Zintl phase NaTl (1 1 0) surface by r2SCAN -> work function 3.16 eV
Fe5GaAl4 (0 0 1) surface in P4/mmm, No. 123 by r2SCAN (remark: on (001), next to Ga) -> barrier to splitting adsorbed H2O in r2SCAN 0.77 eV, barrier to splitting gaseous H2O in r2SCAN 0.48 eV, energy of H2O's fragments side by side in r2SCAN -0.25 eV, transition-state energy for splitting H2O in r2SCAN 0.482 eV
Y3Rh2Cd3 (10-10) surface in P-62m, No. 189 by the study of adsorption in HSE06+D4 (starting from r²SCAN's structures) -> adsorption energy of CO by HSE06+D4 -1.73 eV
Rb2WO4 in C2/m, No. 12 by r2SCAN -> binding energy of a hydrogen-like donor 330.18 meV, orbital radius of a hydrogen-like donor 4.2 Å, static permittivity that screens a point charge 6.1
Sc5Se7 in P-1, No. 2 by r²SCAN+rVV10, Reuss's bound at 300 K -> Reuss bulk modulus at 300 K by r2SCAN 57.4 GPa
Sr3PbNiO6 in R-3c by r2SCAN -> bulk modulus 111 GPa
Pa3Mn2Al3 in Cmcm by r2SCAN -> energy of formation -0.12 eV/atom
Hf7ZrO16 in I-4m2, No. 119 by r2SCAN -> elongation of the equilibrium shape 1, flatness of the equilibrium shape 1.15, share of the equilibrium shape on its main form of face 72 %, mean surface energy of the equilibrium shape 1.423 J/m², formation energy of a 5 nm particle -3.619 eV per atom, sphericity of the equilibrium shape 0.91
Cd2Sn2Sb3P in C2 by HSE06 -> net moment 0.00 μB/atom
MgNb3O8 in Cm, No. 8 by r2SCAN -> density 4.48 g/cm³, energy above competing phases 56 meV/atom, cohesive energy 6.53 eV/atom
Ca4Au3Bi in I4/mmm by r²SCAN+rVV10 -> density 8.04 g/cm³, energy above competing phases 58 meV/atom, cohesive energy 3.69 eV/atom, states at Fermi level 0.41 per eV per atom
β-Pt2Si by r2SCAN -> net moment 0.00 μB/atom
(NO2)NbF6 in Cmmm, No. 65 by r²SCAN+rVV10 -> density 3.24 g/cm³, energy above competing phases -67 meV/atom, cohesive energy 4.55 eV/atom
Ca8Ge7MoO24 in P-1, No. 2 by r²SCANh -> volume 10.5 Å³/atom
Mg2Au (1 0 0) surface in Pnma, No. 62 by r2SCAN -> surface energy 0.94 J/m2
Zr5Si3N in P63/mcm, No. 193 by a learned potential, at 300 K with vibrations, on a structure that the potential relaxed and DFT didn't -> volume at 300 K with vibrations by a learned potential 16.79 Å³ per atom